First-principles data

formula  space group  system  method  remark  result  measured
rhombohedral GeSbSe3  R-3, no. 148  -  DFT-r2SCAN  doubtful: it includes the strain energy of another functional's geometry  E_f -0.28 eV atom⁻¹  -
CdO  Pm-3n  (111) surface, 3.6 Å film  BLYP  -  calculated electronic band gap 1.60 eV  bulk CdO (rock-salt, Fm-3m): band gap = 0.8 eV (298 K, indirect)
monoclinic Nb4WSe10  Cm, no. 8  point defect V_Se⁰ (site 3 of 10), 45-atom supercell  DFT-r2SCAN  -  density of states within about 0.4 eV of the Fermi energy 0.627 states/eV per atom  -
(110) tetragonal Co5Ga4Ge surface  P4/mmm, no. 123  8.0 Å slab  DFT-HSE06  -  magnetization M 0.73 μ_B/atom  -
La3Ga2Ge4  -  (001) surface slab, around 8 Å in thickness, indices relative to the ordered structure's axes, outermost Ga exchanged for In  HISS+SOC  -  vacuum work function 4.31 eV  -
TaCo4Ag  F-43m  neutral O interstitial, 24-atom cell  DFT-r2SCAN  -  max. displacement of host atoms 0.414 Å  -
W2Co3CuNi2  C2  -  SevenNet-0 (machine-learned potential)  doubtful: it relaxed to a cell whose proportions differ from the given one's by over 8%  Hill-averaged shear modulus G_H 58.60 GPa; polycrystalline Young's modulus (Hill) 163.5 GPa; ω_max(Γ) of the simulation cell 306.8 cm-1; energy relative to the composition-weighted average of W2Co3Ni3 and W2Co3Cu3 in their R32 forms 0.364 meV per atom; Poisson's ratio ν_H in the Hill approximation 0.395; aggregate compressional wave velocity V_P 5.227 km/s  -
(100) monoclinic MnAuO3 surface  P21/m, no. 11  4.4 Å slab  DFT-PBEsol  not the ground state  magnetization M 0.80 μ_B/atom  -
monoclinic Li3AlGa2O6  Cm, no. 8  point defect V_O⁰ (site 3 of 4), 36-atom supercell  GW (G0W0@HSE06)  -  calculated largest energy gap near the Fermi level 4.127 eV; calculated electronic gap between occupied and empty levels 4.127 eV  -
monoclinic Ga4TeS3  Cm, no. 8  ultrathin sheet, 2 monolayers  HISS+SOC  -  calculated electronic band gap 2.19 eV  -
Ti2MoPd  Fm-3m  -  DFT-PBEsol  -  E_f -0.42 eV atom⁻¹  -
LaPtIn3  I4mm  Sn substituting for In (9-fold site), 1 in 15  DFT-r2SCAN  -  density of states within about 0.4 eV of the Fermi energy 0.433 states/eV per atom  -
(100) tetragonal PdGaAl surface  I4mm, no. 107  10.0 Å slab  DFT-PBEsol  -  vacuum work function 4.49 eV  -
trigonal Mg6SSe5  P31m, no. 157  -  PBEsol+D3  doubtful: it includes the strain energy of another functional's geometry  E_f -1.27 eV atom⁻¹  -
tetragonal YVGe  P4/nmm, no. 129  -  PBEsol+DMFT  -  largest paramagnetic-state d-shell local moment at long times 0.356 μ_B; max. instantaneous d moment 1.947 μ_B; quasiparticle mass renormalisation 1.149  -
Pt2SnBi  P-6m2  (11-20) surface, 8.5 Å film  HSE12s  -  calculated electronic band gap 0.00 eV  -
Ti4AuC2As  P-6m2  Ag substituting for Au, 1 in 4  DFT-HSE06  doubtful: it includes the strain energy of another functional's geometry  substitution energy E_sub 0.73 eV  -
zirconium tetrafluoride  -  point defect V_F⁰ in a sheet, Zr-rich limit, 40-atom supercell  DFT-PBEsol  -  ΔE_f 1.17 eV  -
(100) tetragonal Al3AsSb2 surface  I-4m2, no. 119  4.3 Å slab  DFT-PBEsol  -  EA 3.81 eV  -
rhombohedral RbKPb2I6  R3, no. 146  point defect Se_I (site 1 of 2), 1-in-18 replacement  vdW-DF-C09  doubtful: the moment doesn't fit the electron count, so bands are partly filled on this k-mesh  total spin moment m_s of the cell 0.778 μ_B; highest spin moment of any atom 0.404 μ_B  -
Ca3Zn2Cd2  Immm  -  DFT-PBEsol  -  E_f -0.27 eV atom⁻¹  -
baryte (barium sulfate)  -  point defect V_S⁰, supercell size: 48 atoms, reference: pure elements  DFT-PBEsol  -  ΔE_f 13.91 eV  -
tetragonal Ba3InSe4Cl  I4/mcm, no. 140  point defect Cd_In, 1-in-4 replacement  DFT-HSE06  -  calculated largest energy gap near the Fermi level 3.299 eV; calculated electronic gap between occupied and empty levels 0.000 eV  -
tetragonal KLaFe2O6  P4/mmm, no. 123  -  DFT-PBEsol  doubtful  spin polarisation in the vicinity of the Fermi level -32.57 %  -